Simulation summary

a-TiO₂ with an OH site density of 4.1 sites/nm², reaction O-H* + Hf(MeCp)2Me(OMe) → O-Hf(MeCp)2(OMe)* + CH4 (Hf(MeCp)2Me(OMe) = methoxo(methyl)bis(methylcyclopentadienyl)hafnium), supercell area 1.46 nm², p_gas = 10 Pa | transition-state theory on ωB97M-V//r2SCAN+rVV10 (remark: r2SCAN+rVV10 missed its lab check on sticking probabilities; one patch of a glass that a learned potential made) | log10 of the site-normalized net reaction rate in s⁻¹ at 150 °C, with competing channels neglected: 4.1 | log10 of the site-normalized net reaction rate in s⁻¹ at 250 °C, with competing channels neglected: 4.1 | log10 of the site-normalized net reaction rate in s⁻¹ at 350 °C, with competing channels neglected: 3.8 | log10 of the site-normalized net reaction rate in s⁻¹ at 450 °C, with competing channels neglected: 2.9
clean Ru(0001) vs. SiOCH modelled as methylated a-SiO₂ with 2.8 Si-CH₃/nm² and 1.4 OH/nm², initial uptake of tricarbonyl(trimethylenemethane)ruthenium after the inhibitor benzenethiol (100 Pa; a full layer wherever it stays), under 10 Pa of precursor | transition-state theory on r2SCAN+rVV10 (no better than guessing on published processes) (remark: this method missed its lab check on sticking probabilities; first steps on ideal surfaces, not a film's selectivity; one patch of a glass that a learned potential made; the slab may have a lower form; this approach missed its lab check on selectivity; uptake on Ru(0001) is rough; uptake on SiOCH may be too low) | orders of magnitude by which uptake on Ru(0001) is faster than on SiOCH at 150 °C: -1.7
amorphous mixed oxide of indium, gallium and zinc in the atomic proportions 1:3:2, Zn atom (bonded to 4 O at 1.92 to 2.11 Å), pristine, quenched model 2 | LAK on r2SCAN geometries (remark: such values missed their lab check; a learned potential made the glass) | C_Q(⁶⁷Zn): 27.9 MHz
m-hafnium dioxide, S–F defect pair (S_O–Fᵢ), charge +1, on the O site with 3 Hf at 2.04 to 2.14 Å, atom: S with 1 O at 1.72 Å and 5 Hf at 2.39 to 3.10 Å, part of the defect | r2SCAN ΔSCF (remark: such values missed their lab check, which had only other elements) | S 2p XPS chemical shift vs. S on the O site (q = 0): 2.27 eV | initial-state contribution to the S 2p core-level shift relative to substitutional S on the O site in charge state 0: 2.22 eV | final-state screening term in ΔEB(S 2p) relative to S_O(q = 0): 0.05 eV
RuAl in Pm-3m, free-standing 0.75 nm thick (100) film, 5 atomic layers, both faces Al-terminated, with 5.6 Cl atoms/nm² adsorbed in an ordered layer on the top face | r²SCAN (remark: not checked against measurements) | surface binding energy per adsorbed Cl atom with respect to ½ Cl₂ (negative if favourable, not ZPE-corrected): -2.62 eV
antiperovskite La₃AlC, crystal structure from r2SCAN | LAK + Boltzmann transport with a constant mean free path (remark: the same calculation in r2SCAN missed its lab check) | ordinary RH at 295 K (low-field limit, negative if electron-like): 4.58 ×10⁻¹⁰ m³/C
wurtzite ZnO alloyed with Be at 8.33% of the cation sites, (0001) layer biaxially strained by +2%, one Zn₄₄Be₄O₄₈ quasirandom cell, no configurational averaging | PBEsol (remark: not checked against measurements) | open-circuit LA velocity along c, vL^D: 6.21 km/s
Cl atom transfer from adsorbed AlH(CH₃)₂Cl to the Al-terminated θ-CuAl₂(001) surface, leaving AlH(CH₃)₂* | harmonic transition-state theory on r2SCAN+rVV10//rev-vdW-DF2 (remark: the same calculation in rev-vdW-DF2 missed its lab check on barriers) | log10 of the reverse rate coefficient in s⁻¹ per surface site at 300 °C, for unit coverages of the reacting species: 11.9
*OCHC(O)O → *OC(O)CO + *H over Cu(111) | optB88-vdW//rev-vdW-DF2 (remark: not checked against measurements) | surface reaction energy ΔE, each adsorbate in its own cell: 0.73 eV
one Rh atom on free-standing graphene with a single C vacancy, at 6% biaxial tension, at the transition state for passing through | r2SCAN+rVV10 (remark: the spin state depends on the k-mesh) | Hirshfeld magnetic moment of Rh: 0.04 μ_B | total spin magnetic moment: 0 μ_B
net reaction Mo(CH₂CHCHCH₂)₃(gas) + 12 H₂O(gas) → Mo(solid) + 12 CO(gas) + 21 H₂(gas) | ωB97M-V with measured sublimation enthalpies (remark: this method missed its lab check) | 298 K reaction enthalpy: 12.59 eV
free pair of neutral fluorine and iodine atoms, lowest state found, head-on (180° c.m. scattering), c.m. energies | scalar-relativistic PBE0 (remark: not checked against measurements) | r_min at 1000 eV: 0.4888 Å | r_min at 3000 eV: 0.3216 Å
cubic Sc2O3 in Ia-3, N on O's site next to a vacancy of Sc, charge +2, C1 symmetry, local vibrational mode: the highest of 3 | r²SCAN | KE(defect N)/KE(mode): 0.51 | fraction of the mode's kinetic energy on one O atom 1.26 Å from the defect N atom: 0.34 | fraction of the mode's kinetic energy on one O atom 1.27 Å from the defect N atom: 0.14 | angle between ⟨111⟩ and the displacement of the defect N atom: 11 degrees
Ca-doped polar orthorhombic Hf₀.₅Zr₀.₅O₂ (Pca2₁) with Ca on 3.12% of cation sites and charge-compensating vacancies on 1.56% of O sites, epitaxial constraint: polar phase (111), biaxial strain -2%, orientation of lowest energy for this phase, 1 SQS, Zr₁₆Hf₁₅CaO₆₃ | r2SCAN+rVV10 (remark: not checked against measurements) | energy relative to the polar orthorhombic Pca2_1 film: 0.0 meV per formula unit
LaRh₆Ge₄ (lanthanum rhodium germanide) in P6̄m2, crystal structure from r2SCAN | r2SCAN+SOC | ballistic conductance per unit area across the (0001) plane: 0.398 ×10¹⁵ S/m² | ballistic conductance per unit area across the (101̄0) plane: 0.309 ×10¹⁵ S/m² | ballistic conductance per unit area across the (112̄0) plane: 0.310 ×10¹⁵ S/m² | ballistic conductance per unit area across the (101̄1) plane: 0.364 ×10¹⁵ S/m²
gaseous SiH2(NH2)2⁺, doublet, cation of: diaminosilane | ωB97X-D3(BJ) | ZPE: 1.892 eV
amorphous Si₃N₄ with surface densities of 4.3 NH₂ and 4.3 NH per nm², (cyclopentadienyl)tris(dimethylamido)hafnium adsorbed on a full inhibitor layer of 1,2,4-triazole (bound by triazole + NH2* → C2H2N3* + NH3; 3.4 per nm²), surface cell area 1.16 nm² | transition-state theory on r2SCAN+rVV10 (remark: not checked against measurements; one patch of a glass that a learned potential made; the slab has a lower form; with estimated vibrations) | common logarithm of k_des in s⁻¹ for the molecularly adsorbed species leaving intact at 150 °C: 11.5
indium gallium zinc oxide in P2/m, S-for-O substitution (SO), cation-ordered structure, O site coordinated by 2 Ga + 2 Zn, average distance 1.99 Å, total magnetic moment 1 μB for q = +3 and 0 μB for q = +2, metastable configuration for q = +3 | HISS (remark: one charge is never the lowest (negative U); an unsure charge correction) | configuration coordinate displacement ΔQ for the +3/+2 transition: 4.73 amu^½ Å | max. atomic displacement, +3/+2: 0.37 Å
clean Si(001)-2×1, strained by +1.5% in its plane, reaction BH3(g) → BH2* + H* (dissociative adsorption) at the two atoms of one dimer (bare Si and bare Si), 2.44 nm² cell | r2SCAN+rVV10 (remark: this method missed its lab check on barriers) | ΔE‡ (from the adsorbed state): 0.08 eV | transition state energy with respect to the isolated reactants: -2.15 eV | reverse reaction barrier: 0.03 eV
hexagonal La2O3 in P-3m1, F on O's site, charge 0, spin 1/2, on the O site with 6 La at a mean 2.73 Å, about C3v symmetry, nucleus: La with 6 O at 2.33 to 2.79 Å and 1 F at 2.79 Å, 3.73 Å from the atom with the most spin, mean of 3 alike | r2SCAN on HSE06 geometries (remark: hardly checked against measurements for such a metal; this charge is never the stable one; the defect's images may have set the spin's place; the orbital term is left out, and may be large; the isotropic part lacks core polarization) | ¹³⁹La isotropic hyperfine coupling constant: -10.6 MHz | b(¹³⁹La) (A∥ = a_iso + 2b): 2.75 MHz
indium zinc oxide (amorphous, 5 In per 1 Zn), O atom (bonded to 4 In; 3.64 Å from the defect) at interstitial H (charge -1; as a hydroxyl; nearest metals In at 2.4 Å, In at 2.6 Å, In at 2.6 Å, In at 2.9 Å and In at 3.0 Å) | HSE06 on r2SCAN geometries (remark: such values missed their lab check; a learned potential made the glass; it may ionize in a larger cell; metals trap two of the electrons, and in HSE06 such forms are almost never as stable as charge +1; includes a lasting rearrangement of the glass; the sign means little, as η is near 1) | NQCC C_Q for ¹⁷O: 2.78 MHz
niobium subnitride in P3̄1m, Al-for-Nb substitution (AlNb) | optB86b-vdW on r2SCAN geometries (remark: not checked against measurements) | defect formation energy of dissolved Al, chemical potentials fixed by bulk Al and bulk Nb: 1.30 eV
*CH₃CHC(O)CHCCHCHCH → *CH₃CHC(O)CHCCHCHC + *H over Ru(0001) | harmonic transition-state theory on RPBE//rev-vdW-DF2 | log10 of the rate constant of the forward reaction in s⁻¹ at 200 °C: 11.0 | log10 of the rate constant of the forward reaction in s⁻¹ at 300 °C: 11.4 | log10 of the rate constant of the forward reaction in s⁻¹ at 400 °C: 11.7 | log10 of the reverse rate coefficient in s⁻¹ per surface site at 300 °C, for unit coverages of the reacting species: 8.4
the gas-phase dissociative electron attachment e⁻ + SiFBrI2 → SiFI2 + Br⁻ | ωB97M-V//ωB97X-D3(BJ) (remark: not checked against measurements) | thermochemical threshold at 0 K: 0.55 eV
interstitial H atom in the vicinity of the a-HfO₂/a-In₃GaZn₂O₈ interface, host a-In₃GaZn₂O₈, depth from interface 1: 6.3 Å, bonded neighbors: 1 O at q = +1, 2 In at q = -1 | HSE06 (remark: one site in one model; its depth differs with its charge; this method missed its lab check) | effective U for charge state 0: -3.92 eV
α-aluminium oxide, interstitial W atom (Wᵢ), charge +1, spin 1/2, about Ci symmetry, nucleus: W with 6 O at 2.13 to 2.15 Å and 2 Al at 2.28 Å, part of the defect and with the most spin | HSE06 | net spin within the atom's Voronoi cell: 0.717 electrons | s contribution to the site's PAW-sphere spin magnetisation: 0.027 electrons | atomic p spin population ρp (PAW sphere): 0.001 electrons | d-orbital spin population in the atom's PAW sphere: 0.675 electrons
vacancy-compensated N-doped ZrO₂ in the antipolar Pbca phase (anion sites 3.12% N, O sites 1.56% vacant), fully relaxed Zr₃₂O₆₁N₂ supercell | LDA (remark: not checked against measurements) | calculated energy band gap (counting any defect levels): 3.17 eV
AlCl4 adsorbed on Al-terminated γ-TiAl(110) | rev-vdW-DF2 (remark: this method missed its lab check) | formation energy with Al(s), HCl(g) and H₂(g) as reference states: -6.08 eV
the gas-phase dissociative ionization e⁻ + GaCp → Ga + Cp⁺ + 2 e⁻ | B2GP-PLYP-D3(BJ)//ωB97X-D3(BJ) (remark: not checked against measurements) | thermochemical threshold at 0 K: 11.92 eV
SiH2(NHtBu)2 adsorbed on hydroxylated monoclinic ZrO2(-111), with 4.5 bridging OH per nm², adsorbed as the whole molecule, 0.75 per square nanometre | HSE06-D3//r2SCAN+rVV10 (remark: not checked against measurements; a bond of the surface opens) | energy of adsorption, negative when adsorption is favorable: -2.32 eV
gas-phase reaction PMe2(tBu) → PMe2 + tBu | a collision-limit estimate on ωB97M(2)//PBE0-D3(BJ) (remark: not checked against measurements) | log10 of an upper bound on the high-pressure rate constant in s⁻¹ at 200 °C: -11.1 | log10 of an upper bound on the high-pressure rate constant in s⁻¹ at 300 °C: -5.6 | log10 of an upper bound on the high-pressure rate constant in s⁻¹ at 400 °C: -1.8
amorphous mixed oxide of indium, gallium and zinc in the atomic proportions 5:1:3, O atom (bonded to 3 In; 3.47 Å from the defect) at an O vacancy (charge 0; the missing O was bonded to 3 In; nearest metals In at 2.0 Å, Zn at 2.2 Å, In at 2.4 Å, In at 2.5 Å and In at 2.9 Å) | HSE06 on r2SCAN geometries (remark: such values missed their lab check; a learned potential made the glass; the structure isn't a minimum in HSE06; it may ionize in a larger cell) | NQCC C_Q for ¹⁷O: 4.94 MHz